r2SCAN+rVV10 run on a free-standing (100) film of 6 cation layers cut from polar orthorhombic (Pca21) HfO2, polar axis c, with 2 H2O taken up on each face per 25 Å² cell (remark: not checked against measurements) finished: effective coordination number in cation layer 1 (counted from the surface, mean of both faces) = 6.6, effective coordination number in cation layer 2 (counted from the surface, mean of both faces) = 6.7, effective coordination number in cation layer 3 (counted from the surface, mean of both faces) = 6.8